RbF(100)/BaHfN$_{2}$(001) / r2SCAN+rVV10 / work of separation: 0.841 J m⁻² / minimum interfacial distance: 2.67 Å / interfacial dipole energy: -0.702 eV
VIr$_{3}$(111)/FePd(101) / r2SCAN+rVV10 / work of separation: 4.77 J m⁻² / minimum interfacial distance: 2.61 Å / contact potential difference Φ(VIr$_{3}$) − Φ(FePd): 0.779 eV
Im-3m Ta(110) on Fm-3m La(111), fit 2 / r2SCAN+rVV10 / work of separation: 2.74 J m⁻² / minimum interfacial distance: 2.95 Å / contact potential difference Φ(Ta) − Φ(La): 1.61 eV
Co$_{2}$MnSi(110)/Pb$_{2}$O$_{3}$(100) / r2SCAN+rVV10 (remark: this method failed a lab check: work of separation) / work of separation: 2.32 J m⁻²